gaseous NiHI (name: hydridoiodonickel) was studied in CCSD(T)//ωB97X-D3(BJ) (remark: not checked against measurements; probably a little low, as the bonds to iodine come out too short), where its vertical electron affinity (VEA) equals 2.56 eV and its first VDE of the corresponding monoanion equals 2.86 eV.